First-principles data

formula	symmetry	system	functional	ΔEf [eV]
orthorhombic Ga₄PAsSb₂	Pmm2	neutral antisite As on the Ga sublattice (next to 2 P and 2 Sb), 32-atom cell, from the pure elements	GGA-PBEsol	1.35